First-principles data

aragonite calcium carbonate(0 0 1) (thickness t = 7.9 Å) was studied in r2SCAN, where its surface energy equals 0.72 J/m². Measurements on CaCO3 (R-3c) find a surface energy of 0.23 J/m² (single crystal, 298 K).
Within PBEsol, Al₄GaN₂P₃(1 0 0) (I4̄m2) (thickness t = 7.2 Å) is found to have a surface energy of 0.91 J/m².
The (100) surface of Mg4LaIr2 (P42/mnm) (8.4 Å film) was studied in vdW-DF (remark: doubtful: it includes the strain energy of another functional's geometry), where its surface energy equals 1.38 J/m².
Within HSEsol, the (110) surface of Sr4Cu2Al3 (C2/m) (11.7 Å film) (remark: doubtful: it includes the strain energy of another functional's geometry) is found to have a surface energy of 0.76 J/m².
Within optPBE-vdW, Cu₂La₂Mg(1 0 1) (P4/mbm) (thickness t = 5.2 Å) (remark: doubtful: it includes the strain energy of another functional's geometry) is found to have a surface energy of 1.05 J/m².
The (010) surface of Rh5Sn (C2/m) (7.8 Å film) was studied in r2SCAN, where its surface energy equals 2.11 J/m².
Within MS1, Ga₂SSeTe(0 1 0) (Cm) (thickness t = 7.8 Å) (remark: doubtful: it includes the strain energy of another functional's geometry) is found to have a surface energy of 0.25 J/m².
Within MACE-MPA-0 (machine-learned potential), the (100) surface of Y2Cu2O5 (C2/m) (22.9 Å film) is found to have a surface energy of 0.65 J/m².
Within PBEsol, Zn₂CdSTe₂(1 0 0) (I4̄m2) (thickness t = 8.4 Å) is found to have a surface energy of 0.27 J/m².
The (11-20) surface of HfTaSi2C4 (P3m1) (6.5 Å film) was studied in PBEsol, where its surface energy equals 1.85 J/m².
ScMg₄Ca₃(1 1 0) (P4/mmm) (thickness t = 13.4 Å) was studied in MS-B86bl (remark: doubtful: it includes the strain energy of another functional's geometry), where its surface energy equals 0.66 J/m².
CuAuZr(112̄0) (P6̄m2) (thickness t = 6.7 Å) was studied in HSE06 (remark: doubtful: it includes the strain energy of another functional's geometry), where its surface energy equals 1.87 J/m².
AuTaHf(1 0 0) (P4/nmm) (thickness t = 5.1 Å) was studied in PET-OMAD-S (machine-learned potential), where its surface energy equals 2.19 J/m².
Ni₄CoFe₂(112̄0) (R3m) (thickness t = 3.7 Å) was studied in PET-OMat-S (machine-learned potential), where its surface energy equals 2.36 J/m².
Within HSE06, MoYN₃(0 1 0) (Ama2) (thickness t = 14.4 Å) is found to have a surface energy of 0.94 J/m².
Within SevenNet-0 (machine-learned potential), the (11-20) surface of Ti3WRu4 (R-3m) (4.3 Å film) is found to have a surface energy of 1.31 J/m².
The (010) surface of TiW2NbO8 (Cmm2) (10.3 Å film) was studied in OFR2 (remark: doubtful: it includes the strain energy of another functional's geometry), where its surface energy equals 1.36 J/m².
InAsF₆(112̄0) (R3̄) (thickness t = 3.8 Å) was studied in HSE06, where its surface energy equals 0.07 J/m².
Within PBEsol, SnNiCuAg(0 1 0) (Ama2) (thickness t = 13.4 Å) is found to have a surface energy of 1.00 J/m².
Within LDA, AgZr₄Hf(1 1 0) (P4/mmm) (thickness t = 8.8 Å) (remark: doubtful: it includes the strain energy of another functional's geometry) is found to have a surface energy of 1.76 J/m².
Au₆Zr₂Sc(1 0 0) (C2/m) (thickness t = 6.5 Å) was studied in HSE06 (remark: doubtful: it includes the strain energy of another functional's geometry), where its surface energy equals 1.87 J/m².
Within LDA, Mo₃V(1 1 0) (Fm3̄m) (thickness t = 6.5 Å) (remark: doubtful: it includes the strain energy of another functional's geometry) is found to have a surface energy of 3.51 J/m².
Within vdW-DF-cx, KIBr₂(112̄0) (R3̄m) (thickness t = 7.9 Å) (remark: doubtful: it includes the strain energy of another functional's geometry) is found to have a surface energy of 0.14 J/m².
Within HISS+SOC, PdBaP(112̄0) (P6₃/mmc) (thickness t = 6.2 Å) (remark: doubtful: it includes the strain energy of another functional's geometry) is found to have a surface energy of 0.84 J/m².
Within SevenNet-0 (machine-learned potential), CoLa₃(0 0 1) (Pnma) (thickness t = 16.2 Å) is found to have a surface energy of 0.57 J/m².
The (100) surface of NaMg2AlSe4 (I-42m) (6.3 Å film) was studied in BLYP+D3 (remark: doubtful: it includes the strain energy of another functional's geometry), where its surface energy equals 0.88 J/m².
Zn₃MgO₄(1 0 0) (I4/mmm) (thickness t = 10.6 Å) was studied in r²SCAN+D4, where its surface energy equals 1.08 J/m².
CuIrTi₄(1 1 0) (P4/mmm) (thickness t = 6.4 Å) was studied in HSE06 (remark: doubtful: it includes the strain energy of another functional's geometry), where its surface energy equals 2.29 J/m².
Within HSE06, CdLiCsTe₂(1 0 0) (I4̄m2) (thickness t = 4.6 Å) is found to have a surface energy of 0.25 J/m².
Within r2SCAN, CuCo₂Ru(1 0 0) (I4̄m2) (thickness t = 3.5 Å) is found to have a surface energy of 2.32 J/m².
Within r2SCAN, the (010) surface of Sc3BiS6 (P21/m) (3.8 Å film) is found to have a surface energy of 0.39 J/m².
Within SOGGA, CsClF(1 1 0) (I4/mmm) (thickness t = 6.0 Å) (remark: doubtful: it includes the strain energy of another functional's geometry) is found to have a surface energy of 0.10 J/m².